Calculated properties

Within r2SCAN+U shifted to the HSE06 gap, NiP2O7 in C2 is found to have a refractive index at long wavelengths of 2.51, an electronic permittivity of 6.31, a refractive index at 589 nm of 2.32, a birefringence at long wavelengths of 0.727, a birefringence at 589 nm of 0.749 and an onset of direct absorption at 1 per μm of 1.37 eV.
YFeGe in I4/mmm was studied in r2SCAN meta-GGA, where its electrons per atom (filled shells, Ge 4p) equals 3.3 and its band centre from the Fermi level (filled shells, Ge 4p) equals -2.79 eV.